Within r2SCAN+U, CuFeRh2O5 [P-6m2] is found to have a volume of 11 Å³ per atom.
Within r2SCAN, Ba2 Lu1 O5 [P1̄] is found to have a density of 6.45 g/cm³, an energy above competing phases of 67 meV/atom, a cohesive energy of 5.50 eV/atom and a states at Fermi level of 0.15 per eV per atom.
Within r2SCAN+rVV10, ordered Hg₀.₅Cd₀.₅O [R3̄m] is found to have a relative energy of the chalcopyrite form of 165 meV per atom.
Within r2SCAN+rVV10, As1 Bi3 Cr1 [P4/nmm] is found to have a density of 9.53 g/cm³, an energy above competing phases of 209 meV/atom, a cohesive energy of 2.84 eV/atom and a states at Fermi level of 0.44 per eV per atom.
Al1 B3 Mo2 O9 [P3̄] was studied in r2SCAN+U, where its bulk modulus equals 204 GPa.
Within r2SCAN, Br1 F4 K1 Rb2 Te1 Zr1 [I4mm] is found to have a density of 3.45 g/cm³, an energy above competing phases of 34 meV/atom and a cohesive energy of 4.34 eV/atom.
Within r2SCAN+rVV10, a (110)-oriented Ba1 N1 O2 Ta1 surface [Pmc2₁] is found to have a surface energy of 1.3 J/m².
Within r2SCAN+rVV10, N2 O6 Sn1 [P2₁] is found to have a density of 3.53 g/cm³, an energy above competing phases of 58 meV/atom and a cohesive energy of 4.10 eV/atom.
C2 N4 Si1 [Pn3̄m] was studied in a fit to the RPA's screening (on r2SCAN's bands), where its inverse range of the screening equals 1.08 Å⁻¹.
MgZrO3 [R3c] was studied in AFQMC on the volume (with the RPA's size correction), where its bulk modulus by AFQMC equals 164 GPa, its volume by AFQMC equals 11.50 Å³ per atom and its correction by AFQMC to the volume equals 0.1 %.
a (123)-oriented Cs2 Ge4 S10 Zn1 surface [I4̄] was studied in r2SCAN (remark: perhaps lowered by a distortion), where its surface energy equals 0.2 J/m².
Co1 N1 Ti3 [Pm3̄m] was studied in r2SCAN, where its largest atomic moment equals 1.79 μB, its magnetisation equals 0.00 T, its size of the spin polarisation at Fermi level equals 0.00 % and its lead of parallel spins over the best other order equals -17 meV per magnetic atom.
F6 Sc1 Y1 [P2₁/m] was studied in r2SCAN, where its density equals 4.49 g/cm³, its energy above competing phases equals 22 meV/atom and its cohesive energy equals 6.03 eV/atom.
H12 O12 Sc1 Y3 [Pm] was studied in vdW-DF3-opt2, where its magnetic moment equals 0.0 μB per atom.
Within r2SCAN, Reuss's bound at 300 K, Fe4 Ni3 Pt1 Si16 [P4/mmm] is found to have a Reuss bulk modulus at 300 K by r2SCAN of 178.2 GPa.
Within r2SCAN, Mo1 Si3 W2 [P4/nmm] is found to have a shear modulus of 173.2 GPa and a Young's modulus of 422 GPa.
Within r2SCAN, Hf1 Mg1 Zn2 [P3m1] (remark: the magnetic order is undecided) is found to have a largest atomic moment of 0.45 μB, a magnetisation of 0.09 T, a size of the spin polarisation at Fermi level of 30 % and a lead of parallel spins over the best other order of 1 meV per magnetic atom.
Within r2SCAN+rVV10, ordered NiSe₀.₅S₀.₅ [Pmmn] is found to have a density of 6.38 g/cm³, an energy above competing phases of 6 meV/atom and a cohesive energy of 4.33 eV/atom.
Cu2HfO5 [P21] was studied in r2SCAN+U, where its magnetic moment equals 0.0 μB per atom.
Mo1 O4 V2 [P4₁22] was studied in r2SCAN+U, where its theoretical band gap equals 0.8 eV.
Within r2SCAN+rVV10, As1 Ge1 P1 Zn1 [I2₁2₁2₁] is found to have a bulk modulus of 79 GPa.
Co2 Si1 Zn1 [P6̄m2] was studied in r2SCAN, where its largest atomic moment equals 1.06 μB, its magnetisation equals 0.00 T, its size of the spin polarisation at Fermi level equals 0.00 % and its lead of parallel spins over the best other order equals -11 meV per magnetic atom.
Within r2SCAN+D4, As2 Te3 [P6₃] is found to have a density of 5.10 g/cm³ and an energy above competing phases of 61 meV/atom. As measured, As2 Te3 (monoclinic, C2/m) has a density of 6 g/cm³ (single crystal, 293 K).
Within r2SCAN+U, Cu2 In2 Mn1 O6 Zn1 [Pm] is found to have a theoretical band gap of 1.0 eV.
SrSn2Se5 [Cmcm] was studied in r2SCAN, where its magnetic moment equals 0.0 μB per atom.
KSbO3-type Bi₃Os₃O₁₁ was studied in r2SCAN, where its formation energy equals -1.2 eV per atom.
Within the RPA on the bulk modulus (on r2SCAN's orbitals), Al1 B4 Y1 [Cmmm] is found to have a bulk modulus by the RPA of 179 GPa.
Within r2SCAN+rVV10, Ge2 S6 Si1 [Pna2₁] is found to have a volume of 23 Å³ per atom.
Within r2SCAN+rVV10, K₂Si₂O₅·3H₂O [P1] (non-spin-polarized) is found to have a density of 2.19 g/cm³ and a cohesive energy of 4.59 eV/atom.
Ga3 Lu1 O6 [C2/c] was studied in r2SCAN, where its formation energy equals -2.5 eV per atom.
a (001)-oriented Ag1 Sb1 Se1 surface [Pbca] was studied in r2SCAN+rVV10, where its surface energy equals 0.2 J/m².
Within spin-polarised G0W0@HSE06, NaNiCoVO6 [C2] (start: HSE06) is found to have a margin from the conduction edge up to the lowest empty d level by G0W0 from HSE06 of 0.00 eV.